Calculated properties

We ran PBE on Pt$_2$GeSi in Pm, #6 and found that its mass density is 13.01 g/cm^3, its mean nearest-neighbor separation is 2.489 Å, its a-axis length is 6.162 Å, its unit-cell parameter b is 3.516 Å, its c lattice constant is 8.675 Å and its conventional-cell β is 90.96 degrees.